DFT results

MgZnSe2 [P-4m2], interstitial Al, an ordered alloy by DD-RSH-CAM → minimum Al–Se interatomic distance in charge state +3 2.37 Å, minimum Al–Se interatomic distance in charge state +1 2.54 Å, minimum Al–Se interatomic distance in charge state 0 2.41 Å, minimum Al–Se interatomic distance in charge state -1 2.44 Å